Calculations on neutral antisite copper on the platinum sublattice (Cu_{Pt}) in tetragonal CuInPt2 (I4/mmm, no. 139) (32-atom supercell) with HSE12s yield a density of states N(E) averaged over approximately EF ± 0.4 eV of 0.218 states/eV per atom.
With LAK, we obtain for hexagonal In6LaY (P-6m2, no. 187) a density of states N(E) averaged over approximately EF ± 0.4 eV of 0.353 states/eV per atom.
Calculations on CaLa2Cu2O6 (I4/mmm) with vdW-DF3-opt1 yield a density of states N(E) averaged over approximately EF ± 0.4 eV of 0.152 states/eV per atom.
With r2SCAN+rVV10, we obtain for Au substituting for Pt in MnPt2Sn4 (R-3m) (1 in 8) a density of states N(E) averaged over approximately EF ± 0.4 eV of 0.333 states/eV per atom, a spin polarisation in the vicinity of the Fermi level of 2.51 %, a total spin magnetic moment of the cell of 15.53 Bohr magnetons and a largest atomic spin magnetic moment of 4.028 Bohr magnetons.
With optPBE-vdW, we obtain for a gold atom occupying a platinum lattice site (Au_{Pt}) in monoclinic AlCu3Pt4 (C2/m, no. 12) (1 out of 16) a density of states N(E) averaged over approximately EF ± 0.4 eV of 0.400 states/eV per atom.
Calculations on an aluminum atom occupying a zinc lattice site (Al_{Zn}) (site 1 of 3) in tetragonal Au3GaLa2Zn4 (P-4m2, no. 115) (1 out of 16) with HSE06 hybrid DFT yield a density of states N(E) averaged over approximately EF ± 0.4 eV of 0.513 states/eV per atom.
Calculations on a zinc atom occupying an indium lattice site (Zn_{In}) in tetragonal Ba4In2O (I41/amd, no. 141) (1 out of 8) with r2SCAN meta-GGA yield a density of states N(E) averaged over approximately EF ± 0.4 eV of 0.428 states/eV per atom.
With rVV10, we obtain for a bromine atom occupying a sulfur lattice site (Br_{S}) (site 3 of 3) in trigonal ordered Hf0.5Zr0.5S1.5Te0.5 (P-3m1, no. 164) (1 out of 18) a density of states N(E) averaged over approximately EF ± 0.4 eV of 0.316 states/eV per atom.
Calculations on a neutral S-on-Au antisite in V4AuC2S (P-6m2) (32-atom cell) with vdW-DF-cx yield a density of states N(E) averaged over approximately EF ± 0.4 eV of 0.652 states/eV per atom.
Calculations on trigonal Mg6PdRh2 (P-3m1, no. 164) with r2SCAN meta-GGA yield a density of states N(E) averaged over approximately EF ± 0.4 eV of 0.319 states/eV per atom.
With SCAN, we obtain for a tin atom occupying a magnesium lattice site (Sn_{Mg}) in trigonal GaMgRh (P31m, no. 157) (1 out of 9) a density of states N(E) averaged over approximately EF ± 0.4 eV of 0.364 states/eV per atom.
With r2SCAN meta-GGA, we obtain for orthorhombic Co2Fe4Mn (Fmm2, no. 42) a density of states N(E) averaged over approximately EF ± 0.4 eV of 0.673 states/eV per atom, a spin polarisation in the vicinity of the Fermi level of 2.43 % and a largest atomic spin magnetic moment of 2.864 Bohr magnetons.